DFT results

PBEsol gives Cd2Zn3Hg3S6Se2 (No. 1) an average electron effective mass of 0.06 m0. MVS gives Rb2Cu2ZrS4 (No. 12) (remark: doubtful: the gap is so narrow that the bands may be inverted) an average electron effective mass of 0.56 m0. SCAN+rVV10 predicts that Ga5PAs4 (No. 119) has an average electron effective mass of 0.05 m0. PBEsol predicts that K3Ag3Sb2 (R-3m) has an average electron effective mass of 0.24 m0. PBEsol+D3 predicts that BaMgO2 (No. 129) has an average electron effective mass of 0.48 m0. MS0 gives Fr3KBr4 (No. 65) an average electron effective mass of 0.37 m0. TPSS gives Fr2ScAgCl6 (No. 225) (remark: doubtful) an average electron effective mass of 1.09 m0. TASK gives AlGaSSe2 (No. 9) (remark: doubtful) an average electron effective mass of 0.37 m0. LAK predicts that Sr3TaN3 (No. 63) (remark: doubtful) has an average electron effective mass of 1.16 m0. HSE06+D3(BJ) gives a two-dimensional structure of Mo5S3Se7 (No. 8) (1-layer) an average electron effective mass of 0.43 m0. r2SCAN gives K2Mg2CuAgSe4 (No. 2) an average electron effective mass of 0.47 m0. PBEsol gives Rb2Cs2Au8AsP3 (No. 21) (remark: doubtful) an average electron effective mass of 0.27 m0. r2SCAN+D3(BJ) gives KGeH3 (P21/m) an average electron effective mass of 0.61 m0. r2SCAN gives Cu4Bi4Hf2O8SeS3 (Amm2) an average electron effective mass of 0.27 m0. LDA gives CsNa2H3 (No. 71) an average electron effective mass of 0.44 m0. LDA gives CsAgTeCl6 (P312) (remark: doubtful) an average electron effective mass of 1.41 m0. LDA predicts that ScHI2 (R3m) (remark: doubtful) has an average electron effective mass of 1.01 m0. r2SCAN gives Cu3AgGa2Al2Te8 (No. 5) (remark: doubtful) an average electron effective mass of 0.13 m0. MS-PBEl predicts that Li2RaSnSe4 (I-42m) has an average electron effective mass of 0.52 m0. WC gives CsRbMn2Br6 (No. 187) (remark: not the ground state) an average electron effective mass of 1.33 m0. r2SCAN+D3(BJ) gives a sheet of BiRhBr6 (C2) (1 layer) an average electron effective mass of 2.92 m0. LDA predicts that TeSeO4 (No. 26) has an average electron effective mass of 0.85 m0. SG4 gives Ca5MgTeS5 (No. 8) (remark: doubtful) an average electron effective mass of 0.42 m0. HSE06 predicts that MgCdZnSe3 (No. 186) has an average electron effective mass of 0.14 m0.